r2SCAN predicts that hexagonal Mg$_{2}$PtBe intermetallic (P6$_{3}$/mmc) has a net magnetic moment of 0.00 μB/atom.
r2SCAN+rVV10 predicts that tetragonal ZnAu$_{2}$Cl$_{4}$ (zinc gold chloride) (P4$_{2}$/nnm) has a net magnetic moment of 0.00 μB/atom.
r2SCAN gives Ba3Sr2Ge3 (Ima2) a net magnetic moment of 0.00 μB/atom.
r2SCAN gives orthorhombic Ti$_{2}$W$_{4}$Tc intermetallic (Cmmm) a net magnetic moment of 0.00 μB/atom.